r2SCAN predicts that a random alloy of FePdMnAl [I4mm] has an average Pd–Al bond length of 2.62 angstrom.